Computed values

- orthorhombic In4Se3 (indium selenide) [#58]: r²SCAN+rVV10 formation energy per atom -0.55 eV/atom
- cubic Au2HfAl intermetallic [#225]: DFT (PBEsol) formation energy per atom -0.54 eV/atom
- orthorhombic ordered Cd0.5Zn0.5O [#33]: r²SCAN+rVV10 formation energy per atom -1.43 eV/atom
- hexagonal F1 Te1 Y1 [#187]: r²SCAN+rVV10 formation energy per atom -2.90 eV/atom
- LaRhO3 [Pnma]: r2SCAN meta-GGA formation energy per atom -2.39 eV/atom
- Y17Zr20N40 [R3m]: r2SCAN meta-GGA formation energy per atom -1.91 eV/atom
- trigonal Cs3 Hf8 N24 Rb1 Sc12 [#164]: r2SCAN meta-GGA formation energy per atom -1.83 eV/atom
- tetragonal Ge2 Si1 V1 W4 [#140]: DFT (PBEsol) formation energy per atom -0.15 eV/atom
- orthorhombic NaRuO3 (sodium ruthenium oxide) [#62]: r2SCAN meta-GGA formation energy per atom -1.38 eV/atom
- orthorhombic Pd3S (palladium sulfide) [#63]: r²SCAN-L formation energy per atom -0.24 eV/atom
- rhombohedral HoCuO2 (holmium copper oxide) [#166]: r2SCAN meta-GGA formation energy per atom -2.63 eV/atom
- NaSn2As2 [R-3m]: r2SCAN meta-GGA formation energy per atom -0.31 eV/atom
- rhombohedral Ni1 O3 Si1 [#148]: r2SCAN meta-GGA formation energy per atom -2.19 eV/atom
- tetragonal TiAl5 intermetallic [#129]: r2SCAN meta-GGA formation energy per atom -0.26 eV/atom
- orthorhombic Ge1 La3 Te2 [#70]: r²SCAN+D4 formation energy per atom -1.66 eV/atom
- rhombohedral Ca2 Li2 Mg1 Sn2 Te6 [#160]: r²SCAN+rVV10 formation energy per atom -1.07 eV/atom